Calculated properties

- polar orthorhombic (Pca21) ZrO2 with Ti on 6.25% of the cation sites, (001) film at -3% biaxial strain, one quasi-random Zr30Ti2O64 cell, lowest unconstrained path found for polarization reversal in 32 formula units: HSE06 on r2SCAN+rVV10 geometries (remark: not checked against measurements; the path passes a structure below both polar states) switching barrier 27.0 meV per formula unit
- Pd + Sn system (two neutral atoms in free space), best candidate found for the electronic ground state: scalar-relativistic r2SCAN highest occupied orbital energy (0.35 Å apart) -5.30 eV, highest occupied orbital energy (0.4 Å apart) -4.95 eV, highest occupied orbital energy (0.45 Å apart) -4.31 eV, highest occupied orbital energy (0.5 Å apart) -5.02 eV, highest occupied orbital energy (0.6 Å apart) -4.90 eV, highest occupied orbital energy (0.7 Å apart) -3.25 eV
- W segregated to the Σ7 (21-30)[0001] symmetric tilt GB in hexagonal close-packed Ru, on Ru sites, solute coverage 3.28 atoms/nm²: DFT (r2SCAN) shortest W-Ru distance 2.61 Å, Bader charge of the W solute 0.85 e, expansion normal to the boundary, relative to the clean one 0.04 Å
- H adsorbed on clean Al(111), coverage 10.9 nm⁻², removal of one surface atom as AlH3(g), 0.83 nm² supercell: rev-vdW-DF2//r2SCAN+rVV10 (remark: not checked against measurements; a rebuilt layer, which a real surface needn't reach; an upper bound) removal energy (at the easiest site found, with any ligands taken from the surface) 1.54 eV
- low-density amorphous structure of InGaZnO4 at 5.53 grams per cubic centimetre, Zn atom (bonded to 4 O; 2.45 Å from the defect) at an O vacancy holding one H (charge +1; as H on metal; the missing O was bonded to 3 Ga and 1 Zn; nearest metals Ga at 2.1 Å, Zn at 2.2 Å, Ga at 2.4 Å, Ga at 2.5 Å and Ga at 3.1 Å): DFT (r2SCAN) (remark: such values missed their lab check; a learned potential made the glass; the structure isn't a minimum in HSE06) quadrupole coupling C_Q of ⁶⁷Zn 20.4 MHz, field-gradient asymmetry η 0.26
- clean W(110) surface, reaction Ta(NtBu)(NMe2)3 → Ta(NtBu)(NMe2)2* + NMe2* (Ta(NtBu)(NMe2)3 = (tert-butylimido)tris(dimethylamido)tantalum), surface cell area 1.13 nm²: RPBE//r2SCAN+rVV10 (remark: not checked against measurements) reaction energy (from the separated reactants to the adsorbed products) -0.79 eV
- the gas-phase reaction MoO2Cl2(SMe2) → MoO2Cl2 + Me2S: PBE0-D3(BJ) Mo-S distance to the leaving ligand in the reactant 2.644 Å, total Wiberg-Mayer bond order to the leaving ligand 0.38, relaxed force constant of the bond that breaks 65 N/m, Bader charge on the leaving ligand in the reactant 0.22 e, electronic dissociation energy to unrelaxed fragments 120 kJ/mol
- gaseous MeCN, name: acetonitrile: ωB97M-V without VV10//ωB97X-D3(BJ) dipole moment 4.03 D, mean static electronic polarizability 4.40 Å³
- amorphous HfO2 with 6.7 OH per nm², reaction HfCl4 → HfCl3* + Cl*, 1.19 nm² cell: r2SCAN+rVV10 (remark: not checked against measurements; one patch of a glass that a learned potential made) reaction energy (from the separated reactants to the adsorbed products) -2.65 eV
- reaction TiCp2* → Ti(cyclo[CCHCHCHCH])(Cp)* + H* on Al-terminated Al3Ti(110): harmonic transition-state theory on r2SCAN+rVV10//rev-vdW-DF2 (remark: the same calculation in rev-vdW-DF2 missed its lab check on barriers; a bond is so stretched that an adsorbate may be little more than its pieces; the barrier may be too low, as DFT didn't follow the whole path) log10 of the forward rate constant in s⁻¹ (200 °C) 5.7, log10 of the forward rate constant in s⁻¹ (300 °C) 6.9, log10 of the forward rate constant in s⁻¹ (400 °C) 7.8
- reaction Si3H8* + Cl* → SiH3SiH2SiH2* + HCl* on Si-terminated ZrSi2(021) (axes c < a < b): rev-vdW-DF2 (remark: not checked against measurements; a pose with a barely broken bond is lower) reaction energy (each species adsorbed separately) 0.58 eV
- GeAsSe in Pnna, no. 52, substitutional P impurity at the Se site, Δμi = 0 for all elements, relative to the elemental phases: r2SCAN+rVV10 with HSE06 band edges (remark: not checked against measurements) formation energy with Fermi level in mid gap 1.53 eV, most stable charge with Fermi level in mid gap -1 e
- scission of surface-bound CHC(O)O into surface-bound CO2 and CH on Cu(111): harmonic transition-state theory on optB88-vdW//rev-vdW-DF2 (remark: the same calculation in rev-vdW-DF2 missed its lab check on barriers) log10 of the forward rate constant in s⁻¹ (200 °C) 6.1, log10 of the forward rate constant in s⁻¹ (300 °C) 7.4, log10 of the forward rate constant in s⁻¹ (400 °C) 8.3, log10 of the backward rate constant in s⁻¹ (300 °C, per site at unit coverages) 5.0
- dissociation step H2(a) → 2 H(a) over Mo(110) with an adlayer of 7.1 CO per nm², supercell area of 1.12 nm²: rev-vdW-DF2 (remark: not checked against measurements) reaction energy (each species adsorbed separately) -0.85 eV
- gaseous TiCpH3, name: (cyclopentadienyl)trihydridotitanium: ωB97M-V//ωB97X-D3(BJ) C 2p share of the orbital emptied by vertical ionization 76 %, Ti 3d share of the orbital emptied by vertical ionization 21 %, root-mean-square radius of the orbital emptied by vertical ionization 1.7 Å
- non-crystalline In–Ga–Zn oxide with [In]:[Ga]:[Zn] = 5:1:6, O atom (bonded to 4 In; 1.71 Å from the defect) at an O vacancy holding one H (charge -1; as H on metal; the missing O was bonded to 4 In; nearest metals In at 1.7 Å, In at 2.2 Å, In at 2.3 Å, In at 2.6 Å and In at 3.7 Å): DFT (r2SCAN) (remark: such values missed their lab check; a learned potential made the glass; it may ionize in a larger cell; metals trap two of the electrons, and in HSE06 such forms are almost never as stable as charge +1; the sign means little, as η is near 1) quadrupole coupling C_Q of ¹⁷O -2.06 MHz, field-gradient asymmetry η 0.93
- clean (110)-oriented NiAl surface, Al atom (bonded to H and N, and to 2 Ni of the surface) of intact adsorbed AlH3(NMe3), adsorption density 1.08 nm⁻²: r2SCAN ΔSCF on r2SCAN+rVV10 geometries (remark: its lab check passed, but had no case like this) core-level Al 2p3/2 binding-energy shift (relative to the substrate's own line) 0.82 eV, initial-state part of the Al 2p3/2 shift (relative to the substrate's own line) 0.49 eV, final-state (screening) part of the Al 2p3/2 shift (relative to the substrate's own line) 0.33 eV
- polar orthorhombic HfO2 with Sn substituting for 3.12% of the cations, σ = 0, single SQS configuration, Hf31SnO64: r2SCAN+rVV10 (remark: not checked against measurements) lattice constant a 5.233 Å, lattice constant b 5.017 Å, lattice constant c 5.044 Å
- Zn/Ti co-substituted wurtzite GaN with cation-site fractions of 8.33% Zn and 8.33% Ti, (0001) film, 0% epitaxial strain, one Ga40Zn4Ti4N48 SQS supercell: r2SCAN+rVV10 (remark: not checked against measurements) static permittivity perpendicular to c (at fixed strain) 10.43, static permittivity along c (at fixed strain) 12.26
- aqueous cleavage of the B-O bond of [B(OH)F2-OSiH3]⁻ (a cluster model of borosilicate glass) by water, 3 further explicit waters, in pure water, dissociative path: DLPNO-CCSD(T)/CBS//B3LYP-D4 plus ωB97M-V/SMD solvation (remark: this method missed its lab check; rough, as its top isn't a saddle) Gibbs energy barrier at 25 °C (largest rise from the reactants or any minimum reached first) 110.0 kJ/mol, log10 of the Eyring rate per bond in s⁻¹ (25 °C, in pure water) -6.5
- HfZrO4 in Pc, C on O's site next to a vacancy of O, polar orthorhombic phase, Hf and Zr in alternate (001) planes, charge -1, spin 1/2, on the O site with 1 Hf and 2 Zr at a mean 2.11 Å and the O site with 2 Hf and 2 Zr at a mean 2.19 Å, about C1 symmetry, nucleus: O with 2 Zr at 2.06 to 2.13 Å and 1 Hf at 2.14 Å, 2.13 Å from the atom with the most spin: hybrid DFT (HSE06) (remark: this charge is never the stable one) principal ¹⁷O hyperfine value (smallest in size) -3.53 MHz, principal ¹⁷O hyperfine value (middle in size) -3.67 MHz, principal ¹⁷O hyperfine value (largest in size) -12.1 MHz, core-polarization part of the isotropic ¹⁷O hyperfine coupling 1.85 MHz
- polar orthorhombic Hf0.5Zr0.5O2 whose cation sites are 3.12% Y and 3.12% Sc, with 1.56% of the O sites vacant to compensate, σ = 0, single SQS configuration, Hf15Zr15YScO63: HSE06 on r2SCAN+rVV10 geometries (remark: not checked against measurements) calculated band gap (counting any defect levels) 5.04 eV
- gas-phase ion-pair formation e⁻ + CH2=C=O → CHCO⁺ + H⁻ + e⁻, parent molecule: ketene: B2GP-PLYP-D3(BJ)//ωB97X-D3(BJ) (remark: not checked against measurements) thermochemical threshold energy at 0 K 13.83 eV
- gas-phase dissociative electron attachment e⁻ + ZnCl(StBu) → ZnCl⁻ + StBu: ωB97M-V//ωB97X-D3(BJ) (remark: not checked against measurements) thermochemical threshold energy at 0 K 1.25 eV